crystal; symmetry; system; functional; remark; result
amorphous indium zinc oxide with an atomic In:Zn ratio of 1:2; -; "O atom (of a hydroxyl; neighbours Zn at 1.99 Å (which has 4 O), Zn at 2.00 Å (4 O), Zn at 2.15 Å (4 O); H at 0.987 Å; 0.99 Å from the defect) at interstitial H (charge +1; as a hydroxyl; nearest metals Zn at 2.3 Å, Zn at 2.5 Å, Zn at 2.5 Å, In at 2.6 Å and Zn at 2.7 Å), convolved with a 1 eV broadening function, energies calibrated on the observed peak of ZnO"; r2SCAN with a full core hole; "such values missed their lab check; a learned potential made the glass"; "X-ray absorption onset E_onset at the O K edge (0.25 Mb criterion) 533.68 eV; centroid energy of the O K-edge absorption spectrum between 528 and 548 eV 539.71 eV; X-ray absorption peak energy E_p (O K edge, 1st of 4 peaks) 535.8 eV; position of the 2nd of 4 oxygen K-edge absorption peaks 539.5 eV; O K-edge XANES peak position (peak 3 of 4) 543.7 eV; O K-edge NEXAFS peak position (4th of 4) 546.0 eV"
the reaction H2* → 2 H* on Al-terminated Al3Ti(110) precovered with 17.1 Al per nm²; -; 1.4 nm² cell; rev-vdW-DF2; not checked against measurements; ΔE_rxn (species adsorbed separately) 0.15 eV
wurtzite GaN; P63mc; Fe on Ga's site next to Li on Ga's site, charge -2, Cs symmetry, local vibrational mode: the 3rd highest of 9, mainly a stretch of N-Li, in a phonon gap; HSE06 at r2SCAN's lattice; its lab check passed, but had no case like this; harmonic wavenumber 503 cm-1
amorphous indium gallium oxide with an atomic In:Ga ratio of 2:1; -; "O atom (neighbours Ga at 1.88 Å (which has 5 O), Ga at 2.04 Å (5 O), In at 2.15 Å (6 O); 2.49 Å from the defect) at an O vacancy (charge 0; the missing O was bonded to 1 In and 2 Ga; nearest metals Ga at 2.0 Å, In at 2.1 Å, Ga at 2.3 Å, In at 2.4 Å and In at 3.2 Å), convolved with a 1 eV broadening function, energies calibrated on the observed peak of ZnO"; r2SCAN with a full core hole; "such values missed their lab check; a learned potential made the glass"; "X-ray absorption onset E_onset at the O K edge (0.25 Mb criterion) 531.64 eV; centroid energy of the O K-edge absorption spectrum between 528 and 548 eV 538.72 eV; X-ray absorption peak energy E_p (O K edge, 1st of 3 peaks) 533.4 eV; position of the 2nd of 3 oxygen K-edge absorption peaks 539.0 eV; O K-edge XANES peak position (peak 3 of 3) 540.8 eV"
aluminum nitride; -; nearest-neighbor C_{N}–Ti_{Al} pair, charge +1, spin 1/2, about C3v symmetry, nucleus: Al with 4 N at 1.89 to 1.90 Å, 2.97 Å from the atom with the most spin; r2SCAN on HSE06 geometries; the isotropic part lacks core polarization; "a_iso(²⁷Al) 9.36 MHz; ²⁷Al anisotropic hyperfine constant b (A∥ = a + 2b) 0.38 MHz"
cubic tantalum metal; Im-3m; vacancy-assisted hafnium migration, occupying the Ta lattice site, associated with a missing Ta atom; r²SCAN; -; "net atomic charge of Hf from Bader analysis, lowest-energy state 0.89 e; local magnetic moment on Hf in the most stable configuration 0 μB; defect-induced volume change upon relaxation, lowest-energy state -4.3 Å³; closest Hf-Ta contact in the lowest-energy structure 2.87 Å"
gaseous WCl5(NMe3); -; name: pentachloro(trimethylamine)tungsten; ωB97X-D3(BJ); -; zero-point energy 3.611 eV
elementary step Si2H6* → SiH3SiH2* + H* on the Si termination of TaSi2(10-12) at 15.7 nm⁻² F precoverage; -; supercell area of 1.53 nm²; harmonic transition-state theory on optB88-vdW//rev-vdW-DF2; "the same calculation in rev-vdW-DF2 missed its lab check on clean surfaces' barriers; the layer has a lower arrangement that the search missed; the surface itself rearranges; counts from the reactant's rearranged layer; the search may have missed a lower arrangement of the layer; may include a further rebuilding of the surface"; log₁₀ of the reaction probability per gas-surface collision at 300 °C, without blocking by the layer -6.3
the gas-phase dissociation Pt(CO)3(NMe3)⁻ (in loosely held pieces) → Pt(CO)2(NMe3)⁻ (as loosely held pieces) + CO; -; -; ωB97M-V//ωB97X-D3(BJ); not checked against measurements; ΔE_diss(0 K) 1.17 eV
H interstitial near SiO2 on both polar faces of Al0.25Ga0.75N; -; 2.6 Å into the Al0.25Ga0.75N from interface 2, the N face, (000-1), of Al0.25Ga0.75N against SiO2, bonded to 1 N at charge +1, bonded to 3 Al at charge -1, Fermi level at the VBM of Al0.25Ga0.75N, against H2 molecules; HSE; "one site in one model; the H stays a proton, with its electrons on the stack's own atoms; not checked against measurements"; formation energy of the defect with charge q = 0 2.18 eV
vapor-phase ligand metathesis of InHF2 with BH3 giving InH2F and BH2F; -; -; ωB97X-D3(BJ); -; "length of the reacting In–F bond in the first reactant 1.94 Å; Mayer's bond order for the reacting indium-fluorine bond in the first-listed reactant 0.86; q_Hirshfeld(In) in the first reactant 0.80 e; d(B–H) of the reacting bond in the second reactant 1.20 Å; B–H Mayer bond order in the second reactant (reacting bond) 0.98; boron partial charge in reactant 2 (Hirshfeld scheme) 0.18 e"
YF3 bulk; Pnma; etch reaction YF3(s) + 2 PMe3(g) → YF3(PMe3)2(g); r2SCAN+rVV10; -; overall reaction energy per atom removed 2.68 eV
stibnite antimony(III) sulfide; -; Na_{Sb}, substituting at Wyckoff site 4c with 6 S around it at a mean 2.84 Å, best-case growth environment for doping, Na at -2.45 eV and Sb at -0.8 eV versus their elemental reservoirs; r2SCAN+rVV10 with HSE06 band edges; "a lower state may be missing; not checked against measurements"; "defect formation energy of the 0 charge state for E_F at the valence band edge 0.82 eV; defect formation energy of the -2 charge state for E_F at the valence band edge 1.90 eV; ΔH_f (E_F = E_VBM + E_g/2) 0.07 eV"
NHNH(ads) → 2 NH(ads) on Rh(100); -; -; rev-vdW-DF2; this method missed its lab check; "reaction barrier measured from the adsorbed reactant 0.84 eV; transition-state level on the energy profile, with the gas-phase reactant as zero -2.28 eV"
the reactant complex of the gas-phase ligand exchange WOF4 + Al(CH3)2Cl → WOClF3 + Al(CH3)2F; -; singlet; PW6B95-D3(BJ)//ωB97X-D3(BJ) (ωB97X-V for some structures); not checked against measurements; enthalpy minus the summed enthalpies of the isolated reactants, all at 298 K -74.8 kJ/mol
the aqueous cleavage of the Ge-Sn bond of GeH2(OH)-SnH3 (a cluster model of GeSn) by F⁻; -; 3 further explicit waters, etchant at 1 mol/L, direct path with no adduct; ωB97M-V/C-PCM//B3LYP-D4; "this method missed its lab check; the change with temperature is unreliable"; base-10 logarithm of the per-bond Eyring rate in s⁻¹ at 80 °C and an etchant concentration of 1 mol L⁻¹ -3.7